We ran PBEsol on the (11-23) face of tistarite (titanium(III) oxide) and found that its E_vac − EF is 2.97 eV. Experiment gives Ti2O3 (R-3c) a work function of 3.9 eV (single crystal, (10-12) face, UHV cleaved).

When the (110) surface of Ni2Pt7 (space group Immm) is calculated with r2SCAN, the E_vac − EF is 5.45 eV.

We ran r2SCAN on the (0001) surface of Fe3Ga2 (space group R-3m) and found that its E_vac − EF is 4.62 eV.

We ran r2SCAN on the (110) face of Ti2CoBeAl2 (space group Cmcm) and found that its E_vac − EF is 4.02 eV.

We ran r2SCAN on the (101) surface of CaCo2Pt2 (space group I4/mmm) and found that its E_vac − EF is 2.87 eV.

When the (101) face of BaLaAu3 (space group Cmcm) is calculated with r2SCAN, the E_vac − EF is 2.76 eV.

When the (130) surface of Nb2Fe2CoSi (space group Cmcm) is calculated with r2SCAN, the E_vac − EF is 4.26 eV.

We ran r2SCAN on the (100) face of LaPd3Si (space group P4/nmm) and found that its E_vac − EF is 3.74 eV.